Computed values

Q: What does r²SCAN+rVV10 give for tetraisopropoxohafnium adsorbed on TiN(100) (clean surface) (1.78 nm² cell)?
A: The closest approach of the molecule's Hf to any surface N atom is 1.98 Å, the closest approach of the molecule's O to any surface Ti atom is 2.18 Å, the maximum relative elongation of the molecule's Hf–O bonds on adsorption is 8 % and the net molecular charge in the adsorbed state (Bader partitioning) is -0.53 e.

Task: estimate the r²SCAN+rVV10 result for HfCl4 adsorbed on non-crystalline Si3N4 with areal densities of 4.3 F and 4.3 NH per square nanometre (1.16 nm² cell) (remark: one patch of a glass that a learned potential made; the slab has a lower form).
Answer: closest approach of the molecule's Hf to any surface N atom 2.38 Å, closest approach of the molecule's Cl to any surface H atom 2.40 Å and net molecular charge in the adsorbed state (Bader partitioning) -0.06 e